Computed values

compound & symmetry & case & functional & result \\
\hline
ordered InSe0.5S0.5 & P-6m2 & +2% isotropic strain within the (0001) plane & SevenNet-l3i5+D3(BJ) (machine-learned potential) & energy relative to the unstrained structure 6.206 meV/atom; mean in-plane stress (negative in compression) 1.714 GPa \\
BaTaO3 & Pm-3m & - & TM & mean density of states in a window of roughly ±0.2 eV centred on E_F 0.240 states/eV per atom \\